r2SCAN on HSE06 geometries predicts that a vacancy on the O sublattice complexed with Sr replacing La (V<sub>O</sub>–Sr<sub>La</sub>) in A-type La<sub>2</sub>O<sub>3</sub> (charge 0, spin 1/2, on the O site with 6 La at a mean 2.73 Å, about Cs symmetry, nucleus: Sr with 6 O at 2.38 to 2.87 Å, part of the defect, 5.65 Å from the atom with the most spin) has a quadrupole coupling eQVzz/h of ⁸⁷Sr of 53.6 MHz and a net spin on the atom (in its Voronoi cell) of 0.107 electrons.